Computed values

crystal & case & functional & remark & ⁷¹Ga NMR quadrupolar coupling parameter C_Q [MHz] \\
\hline
a-InGaZnO$_{4}$ (cooling rate 3 K/ps) & Ga atom (bonded to 5 O; to 4 O without the defect; 3.67 Å from the defect) at an O vacancy (charge 0; the missing O was bonded to 2 In and 1 Zn; nearest metals In at 1.8 Å, In at 1.9 Å, Zn at 2.0 Å, Ga at 3.0 Å and Zn at 3.4 Å) & HSE06 on r2SCAN geometries & such values missed their lab check; a learned potential made the glass & -15.9 \\